Simulation summary

We ran HSE06 + Boltzmann transport with a constant relaxation time on full-Heusler PbPd₂Y (r2SCAN structure) (remark: the same calculation in r2SCAN missed its lab check on Hall coefficients for a constant mean free path; the lattice has imaginary phonons at 295 K in one or more functionals) and found that its ordinary weak-field Hall coefficient at 295 K (negative if electron-like) is 2.74 ×10⁻¹⁰ m³/C.
We ran r²SCAN + SOC + Boltzmann transport with a constant mean free path on α-pentatantalum trisilicide [I4/mcm] (r2SCAN structure) (remark: the same calculation in r2SCAN missed its lab check) and found that its ordinary weak-field Hall coefficient at 295 K (negative if electron-like) (field along a) is -3.89 ×10⁻¹⁰ m³/C, its ordinary weak-field Hall coefficient at 295 K (negative if electron-like) (field along c) is -6.54 ×10⁻¹⁰ m³/C and its ordinary weak-field Hall coefficient at 295 K (negative if electron-like) (averaged over directions) is -4.78 ×10⁻¹⁰ m³/C.
When ZnCu₂Zr [Fm3̄m] (r2SCAN structure) is calculated with HSE06 + Boltzmann transport with a constant mean free path (remark: the same calculation in r2SCAN missed its lab check), the ordinary weak-field Hall coefficient at 295 K (negative if electron-like) is 3.81 ×10⁻¹⁰ m³/C.
We ran PBEsol + Boltzmann transport with a constant relaxation time on Cu₄KSb₂ [R3̄m] (r2SCAN structure) (remark: the same calculation in r2SCAN missed its lab check on Hall coefficients for a constant mean free path; the mean Hall coefficient's sign depends on the scattering that is assumed; so anisotropic that a polycrystal's value can lie far from the mean; numerically unsure, as it hardly conducts in one direction) and found that its ordinary weak-field Hall coefficient at 295 K (negative if electron-like) (field along a) is -4.62 ×10⁻¹⁰ m³/C, its ordinary weak-field Hall coefficient at 295 K (negative if electron-like) (field along c) is 3.72 ×10⁻¹⁰ m³/C and its ordinary weak-field Hall coefficient at 295 K (negative if electron-like) (averaged over directions) is -1.84 ×10⁻¹⁰ m³/C.
When Cu₂BaP₄ [Fddd] (r2SCAN structure, axes a < b < c) is calculated with HSE06 + Boltzmann transport with a constant mean free path (remark: the same calculation in r2SCAN missed its lab check; its Fermi surface is small, so slight doping could change this greatly), the ordinary weak-field Hall coefficient at 295 K (negative if electron-like) (field along a) is -72.2 ×10⁻¹⁰ m³/C, the ordinary weak-field Hall coefficient at 295 K (negative if electron-like) (field along b) is 103 ×10⁻¹⁰ m³/C, the ordinary weak-field Hall coefficient at 295 K (negative if electron-like) (field along c) is -29.0 ×10⁻¹⁰ m³/C and the ordinary weak-field Hall coefficient at 295 K (negative if electron-like) (averaged over directions) is 0.635 ×10⁻¹⁰ m³/C.
We ran r²SCAN + SOC + Boltzmann transport with a constant relaxation time on D019 Al3Y [P63/mmc] (r2SCAN structure) (remark: the same calculation in r2SCAN missed its lab check on Hall coefficients for a constant mean free path; so anisotropic that a polycrystal's value can lie far from the mean) and found that its ordinary weak-field Hall coefficient at 295 K (negative if electron-like) (field along a) is 4.16 ×10⁻¹⁰ m³/C, its ordinary weak-field Hall coefficient at 295 K (negative if electron-like) (field along c) is 2.27 ×10⁻¹⁰ m³/C and its ordinary weak-field Hall coefficient at 295 K (negative if electron-like) (averaged over directions) is 3.53 ×10⁻¹⁰ m³/C.
We ran r²SCAN + SOC + Boltzmann transport with a constant mean free path on Cu₄CsSe₃ [P4/mmm] (r2SCAN structure) (remark: the same calculation in r2SCAN missed its lab check; so anisotropic that a polycrystal's value can lie far from the mean) and found that its ordinary weak-field Hall coefficient at 295 K (negative if electron-like) (field along a) is 11.0 ×10⁻¹⁰ m³/C, its ordinary weak-field Hall coefficient at 295 K (negative if electron-like) (field along c) is 8.48 ×10⁻¹⁰ m³/C and its ordinary weak-field Hall coefficient at 295 K (negative if electron-like) (averaged over directions) is 10.2 ×10⁻¹⁰ m³/C.
We ran HSE06 + Boltzmann transport with a constant mean free path on TaNi2Te3 [P21/m] (r2SCAN structure, axes b < a < c) (remark: the same calculation in r2SCAN missed its lab check; without dispersion, so weakly bound layers or chains may lie too far apart; the mean Hall coefficient's sign depends on the scattering that is assumed; so anisotropic that a polycrystal's value can lie far from the mean; numerically unsure, as it hardly conducts in one direction) and found that its ordinary weak-field Hall coefficient at 295 K (negative if electron-like) (averaged over directions) is 9.11 ×10⁻¹⁰ m³/C.
We ran PBEsol + Boltzmann transport with a constant relaxation time on CdMo6Se8 [R-3] (r2SCAN structure) (remark: the same calculation in r2SCAN missed its lab check on Hall coefficients for a constant mean free path) and found that its ordinary weak-field Hall coefficient at 295 K (negative if electron-like) (field along a) is 6.44 ×10⁻¹⁰ m³/C, its ordinary weak-field Hall coefficient at 295 K (negative if electron-like) (field along c) is 8.54 ×10⁻¹⁰ m³/C and its ordinary weak-field Hall coefficient at 295 K (negative if electron-like) (averaged over directions) is 7.14 ×10⁻¹⁰ m³/C.
When L10 ZnPt (r2SCAN structure) is calculated with PBEsol + Boltzmann transport with a constant mean free path (remark: the same calculation in r2SCAN missed its lab check), the ordinary weak-field Hall coefficient at 295 K (negative if electron-like) (field along a) is -0.123 ×10⁻¹⁰ m³/C, the ordinary weak-field Hall coefficient at 295 K (negative if electron-like) (field along c) is 3.77 ×10⁻¹⁰ m³/C and the ordinary weak-field Hall coefficient at 295 K (negative if electron-like) (averaged over directions) is 1.17 ×10⁻¹⁰ m³/C.
When α-titanium [P6₃/mmc] (r2SCAN structure) is calculated with LAK + Boltzmann transport with a constant mean free path (remark: the same calculation in r2SCAN missed its lab check; the lattice has imaginary phonons at 295 K in one or more functionals), the ordinary weak-field Hall coefficient at 295 K (negative if electron-like) (field along a) is -1.84 ×10⁻¹⁰ m³/C, the ordinary weak-field Hall coefficient at 295 K (negative if electron-like) (field along c) is -0.015 ×10⁻¹⁰ m³/C and the ordinary weak-field Hall coefficient at 295 K (negative if electron-like) (averaged over directions) is -1.23 ×10⁻¹⁰ m³/C.
We ran r²SCAN + Boltzmann transport with a constant relaxation time on NiHfP [Pnma] (r2SCAN structure, axes b < a < c) (remark: this method missed its lab check on Hall coefficients for a constant mean free path; a component's sign depends on the scattering that is assumed) and found that its ordinary weak-field Hall coefficient at 295 K (negative if electron-like) (field along a) is 2.27 ×10⁻¹⁰ m³/C, its ordinary weak-field Hall coefficient at 295 K (negative if electron-like) (field along b) is -0.325 ×10⁻¹⁰ m³/C, its ordinary weak-field Hall coefficient at 295 K (negative if electron-like) (field along c) is 5.88 ×10⁻¹⁰ m³/C and its ordinary weak-field Hall coefficient at 295 K (negative if electron-like) (averaged over directions) is 2.61 ×10⁻¹⁰ m³/C.
We ran PBEsol + Boltzmann transport with a constant mean free path on ε-tantalum(III) nitride [P6̄2m] (r2SCAN structure) (remark: the same calculation in r2SCAN missed its lab check; the mean Hall coefficient's sign depends on the scattering that is assumed) and found that its ordinary weak-field Hall coefficient at 295 K (negative if electron-like) (field along a) is -0.848 ×10⁻¹⁰ m³/C, its ordinary weak-field Hall coefficient at 295 K (negative if electron-like) (field along c) is -2.51 ×10⁻¹⁰ m³/C and its ordinary weak-field Hall coefficient at 295 K (negative if electron-like) (averaged over directions) is -1.40 ×10⁻¹⁰ m³/C.
When lutetium monosilicide [Cmcm] (r2SCAN structure, axes c < a < b) is calculated with r²SCAN + Boltzmann transport with a constant relaxation time (remark: this method missed its lab check on Hall coefficients for a constant mean free path; so anisotropic that a polycrystal's value can lie far from the mean), the ordinary weak-field Hall coefficient at 295 K (negative if electron-like) (field along a) is 0.592 ×10⁻¹⁰ m³/C, the ordinary weak-field Hall coefficient at 295 K (negative if electron-like) (field along b) is 3.53 ×10⁻¹⁰ m³/C, the ordinary weak-field Hall coefficient at 295 K (negative if electron-like) (field along c) is 6.41 ×10⁻¹⁰ m³/C and the ordinary weak-field Hall coefficient at 295 K (negative if electron-like) (averaged over directions) is 3.51 ×10⁻¹⁰ m³/C.
When L12 LuAl₃ is calculated with PBEsol + Boltzmann transport with electron-phonon scattering (remark: the same calculation in r2SCAN missed its lab check on Hall coefficients for a constant mean free path), the ordinary weak-field Hall coefficient at 295 K (negative if electron-like) is -2.24 ×10⁻¹⁰ m³/C and the phonon-limited Hall mobility at 295 K is 30 cm²/(V s).
When α-zirconium diantimonide (r2SCAN structure, axes c < a < b) is calculated with HSE06 + Boltzmann transport with a constant relaxation time (remark: the same calculation in r2SCAN missed its lab check on Hall coefficients for a constant mean free path; the mean Hall coefficient's sign depends on the scattering that is assumed; so anisotropic that a polycrystal's value can lie far from the mean), the ordinary weak-field Hall coefficient at 295 K (negative if electron-like) (field along a) is -11.9 ×10⁻¹⁰ m³/C, the ordinary weak-field Hall coefficient at 295 K (negative if electron-like) (field along b) is -8.98 ×10⁻¹⁰ m³/C, the ordinary weak-field Hall coefficient at 295 K (negative if electron-like) (field along c) is -58.7 ×10⁻¹⁰ m³/C and the ordinary weak-field Hall coefficient at 295 K (negative if electron-like) (averaged over directions) is -26.5 ×10⁻¹⁰ m³/C.
We ran HSE06 + Boltzmann transport with a constant relaxation time on mitrofanovite Pt₃Te₄ [R3̄m] (r2SCAN structure) (remark: the same calculation in r2SCAN missed its lab check on Hall coefficients for a constant mean free path; without dispersion, so weakly bound layers or chains may lie too far apart; so anisotropic that a polycrystal's value can lie far from the mean) and found that its ordinary weak-field Hall coefficient at 295 K (negative if electron-like) (field along a) is 4.20 ×10⁻¹⁰ m³/C, its ordinary weak-field Hall coefficient at 295 K (negative if electron-like) (field along c) is 4.88 ×10⁻¹⁰ m³/C and its ordinary weak-field Hall coefficient at 295 K (negative if electron-like) (averaged over directions) is 4.42 ×10⁻¹⁰ m³/C.
We ran PBEsol + Boltzmann transport with a constant relaxation time on Ag₂LiGe [Fm3̄m] (r2SCAN structure) (remark: the same calculation in r2SCAN missed its lab check on Hall coefficients for a constant mean free path) and found that its ordinary weak-field Hall coefficient at 295 K (negative if electron-like) is 1.72 ×10⁻¹⁰ m³/C.
When Ca₅Si₃ [I4/mcm] (r2SCAN structure) is calculated with HSE06 + Boltzmann transport with a constant relaxation time (remark: the same calculation in r2SCAN missed its lab check on Hall coefficients for a constant mean free path; the structure isn't fully relaxed; its Fermi surface is small, so slight doping could change this greatly; the mean Hall coefficient's sign depends on the scattering that is assumed), the ordinary weak-field Hall coefficient at 295 K (negative if electron-like) (field along a) is -221 ×10⁻¹⁰ m³/C, the ordinary weak-field Hall coefficient at 295 K (negative if electron-like) (field along c) is -356 ×10⁻¹⁰ m³/C and the ordinary weak-field Hall coefficient at 295 K (negative if electron-like) (averaged over directions) is -266 ×10⁻¹⁰ m³/C.
When ZnPd₂ [Pnma] (r2SCAN structure, axes b < a < c) is calculated with PBEsol + Boltzmann transport with a constant relaxation time (remark: the same calculation in r2SCAN missed its lab check on Hall coefficients for a constant mean free path), the ordinary weak-field Hall coefficient at 295 K (negative if electron-like) (field along a) is -3.09 ×10⁻¹⁰ m³/C, the ordinary weak-field Hall coefficient at 295 K (negative if electron-like) (field along b) is -1.86 ×10⁻¹⁰ m³/C, the ordinary weak-field Hall coefficient at 295 K (negative if electron-like) (field along c) is 0.557 ×10⁻¹⁰ m³/C and the ordinary weak-field Hall coefficient at 295 K (negative if electron-like) (averaged over directions) is -1.46 ×10⁻¹⁰ m³/C.
We ran r²SCAN + SOC + Boltzmann transport with a constant relaxation time on NaPb3 [Pm-3m] (r2SCAN structure) (remark: the same calculation in r2SCAN missed its lab check on Hall coefficients for a constant mean free path) and found that its ordinary weak-field Hall coefficient at 295 K (negative if electron-like) is -2.90 ×10⁻¹⁰ m³/C.
When Ta₂La₃N₆ [I4/mmm] (r2SCAN structure) is calculated with PBEsol + Boltzmann transport with a constant mean free path (remark: the same calculation in r2SCAN missed its lab check; so anisotropic that a polycrystal's value can lie far from the mean), the ordinary weak-field Hall coefficient at 295 K (negative if electron-like) (field along a) is -26.2 ×10⁻¹⁰ m³/C, the ordinary weak-field Hall coefficient at 295 K (negative if electron-like) (field along c) is -10.7 ×10⁻¹⁰ m³/C and the ordinary weak-field Hall coefficient at 295 K (negative if electron-like) (averaged over directions) is -21.0 ×10⁻¹⁰ m³/C.
We ran r²SCAN + Boltzmann transport with a constant relaxation time on cubic strontium disilicide (r2SCAN structure) (remark: this method missed its lab check on Hall coefficients for a constant mean free path; its Fermi surface is small, so slight doping could change this greatly; it has a gap, or nearly one, in some functional, so may be no metal) and found that its ordinary weak-field Hall coefficient at 295 K (negative if electron-like) is 542 ×10⁻¹⁰ m³/C.
We ran HSE06 + Boltzmann transport with a constant relaxation time on GaPt₃ [I4/mcm] (r2SCAN structure) (remark: the same calculation in r2SCAN missed its lab check on Hall coefficients for a constant mean free path; the lattice has imaginary phonons at 295 K in one or more functionals; the mean Hall coefficient's sign depends on the scattering that is assumed) and found that its ordinary weak-field Hall coefficient at 295 K (negative if electron-like) (field along a) is 0.181 ×10⁻¹⁰ m³/C, its ordinary weak-field Hall coefficient at 295 K (negative if electron-like) (field along c) is 1.17 ×10⁻¹⁰ m³/C and its ordinary weak-field Hall coefficient at 295 K (negative if electron-like) (averaged over directions) is 0.510 ×10⁻¹⁰ m³/C.